formula, symmetry, functional, unscreened plasma frequency [eV], rms band velocity at the Fermi level [×10⁵ m/s], ρ0λ product [×10⁻¹⁶ Ω m²], lowest plasma frequency ωp [eV], maximum plasma frequency [eV], ρλ along the most favorable axis [×10⁻¹⁶ Ω m²]
rhombohedral Pd3Mg2Si, R-3m, DFT-r2SCAN, 3.43, 5.98, 27.1, 2.56, 4.71, 15.4